Computed values

| compound | space group | method | enthalpy of formation [eV/atom] |
|---|---|---|---|
| Sc2TiN3 | C2/m | r2SCAN | -2.10 |
| Tl2MoF6 | P-3m1 | r2SCAN+U | -2.46 |
| Na2(BH4)F | R3m | r2SCAN | -0.94 |
| GePdTi6 | Pm-3 | r2SCAN | -0.40 |